orthorhombic Hf3ZrN2 (Amm2, orthorhombic) by PET-OMat-S (machine-learned potential) -> B0 183 GPa
SnGeSi4 (P3m1) by LAK -> mh* (harmonic average over directions) 0.190 mₑ